Simulation summary

With OFR2, we obtain for Ti3Ag [Pm-3n] a density of states within about 0.2 eV of the Fermi energy of 1.139 states/eV per atom.

Calculations on PdCuSbO [P4/nmm] with r2SCAN meta-GGA yield a density of states within about 0.2 eV of the Fermi energy of 0.518 states/eV per atom.

Calculations on CoCN2 [P63/mmc] (biaxially strained by -3% in the (0001) plane, cell otherwise fixed) with optB86b-vdW yield a density of states within about 0.2 eV of the Fermi energy of 0.337 states/eV per atom, a strain energy of 17.70 meV per atom and a mean in-plane stress (negative in compression) of -11.05 GPa.

Calculations on Rh4ZnGe2 [P4/mmm] with GGA-PBEsol yield a density of states within about 0.2 eV of the Fermi energy of 0.322 states/eV per atom, an isotropic shear modulus μ (Hill approximation) of 87.53 GPa, a Hill Young's modulus EH of 230.7 GPa, a C11 of 329.9 GPa, a C12 of 150.0 GPa and a C13 of 146.2 GPa.

With GGA-PBEsol, we obtain for AlCuAg2 [P2/m] a density of states within about 0.2 eV of the Fermi energy of 0.299 states/eV per atom, an average electron speed at the Fermi level of 9.344 10⁵ m/s, an isotropic shear modulus μ (Hill approximation) of 38.46 GPa, a Hill Young's modulus EH of 104.8 GPa, a direction-averaged ωp of 7.674 eV and a (ρλ)_avg over directions of 9.283 10⁻¹⁶ Ω m².

Calculations on RhMnSrP2 [I-4m2] with DFT-LDA yield a density of states within about 0.2 eV of the Fermi energy of 0.473 states/eV per atom.

Calculations on SnZr3H [Pm-3m] (fixed Ti3SnH cell) with optB88-vdW yield a density of states within about 0.2 eV of the Fermi energy of 0.957 states/eV per atom.

With r2SCAN+SOC, we obtain for GaLiPdBa [R3m] (fixed BaPdCuGa cell) a density of states within about 0.2 eV of the Fermi energy of 0.718 states/eV per atom and an average electron speed at the Fermi level of 3.537 10⁵ m/s.

With GGA-PBEsol, we obtain for SnLaAg [I4/mmm] (remark: doubtful: the average over energy may be far from the value at the Fermi level itself, and can even change the other way) a density of states within about 0.2 eV of the Fermi energy of 1.074 states/eV per atom.

With r2SCAN meta-GGA, we obtain for NbTaHf [Imma] a density of states within about 0.2 eV of the Fermi energy of 1.779 states/eV per atom, a direction-averaged ωp of 4.114 eV and a (ρλ)_avg over directions of 8.349 10⁻¹⁶ Ω m².

With HSE06 hybrid DFT, we obtain for gamma-CuTi [P4/nmm] (+1.5% [100]/[001] shear strain) a density of states within about 0.2 eV of the Fermi energy of 0.435 states/eV per atom, an average electron speed at the Fermi level of 4.781 10⁵ m/s, a strain energy of 0.802 meV per atom and a σ_shear of 1.185 GPa.

Calculations on Ir3Au [R-3m] (+2% biaxial strain in the (0001) plane) with TASK yield a density of states within about 0.2 eV of the Fermi energy of 0.868 states/eV per atom and an average electron speed at the Fermi level of 5.571 10⁵ m/s.